Computed values

We ran LAK with a full core hole on r2SCAN geometries on an O atom (neighbours Zn at 1.95 Å (which has 4 O), Zn at 2.01 Å (4 O), In at 2.04 Å (4 O), Zn at 2.34 Å (5 O); 3.06 Å from the defect) at an O vacancy (charge 0; the missing O was bonded to 3 In and 1 Zn; nearest metals Zn at 1.7 Å, In at 2.1 Å, In at 2.1 Å, In at 2.6 Å and In at 3.5 Å) in amorphous oxide with a metal composition of In:Ga:Zn = 2:1:1 (1 eV line broadening, absolute energy scale set by the measured peak of ZnO) (remark: not checked against measurements; a learned potential made the glass) and found that its maximum cross-section σ_max of the 1st of 2 O K-edge absorption peaks is 1.08 Mb and its absolute height of the 2nd of 2 peaks in the oxygen K-edge absorption spectrum is 0.57 Mb.
We ran r2SCAN with half a core hole on an O atom (neighbours Ga at 1.85 Å (which has 4 O), Zn at 2.09 Å (5 O), In at 2.11 Å (6 O), Ga at 2.32 Å (5 O)) in amorphous oxide with a metal composition of In:Ga:Zn = 4:2:3 (sample 1, generated by quenching, no defect introduced, smeared by 1 eV, energy axis anchored to the peak position measured for ZnO) (remark: not checked against measurements; a learned potential made the glass) and found that its maximum cross-section σ_max of the 1st of 3 O K-edge absorption peaks is 1.01 Mb, its absolute height of the 2nd of 3 peaks in the oxygen K-edge absorption spectrum is 0.95 Mb and its O K-edge XANES intensity at the top of peak 3 of 3 (as a cross section) is 0.93 Mb.